Computed values

WReO6 (P4/mmm, tetragonal) | PBEsol | total DOS at the Fermi energy 0.159 states/eV per atom